## W at the Σ19 (116) symmetric tilt grain boundary about [1-10] in bcc Mo, substituting on the most open Mo site, one solute atom per 0.61 nm²
r²SCAN results
remark: this method missed its lab check
E_seg relative to a substitutional site in bulk Mo (negative if bound): 0.23 eV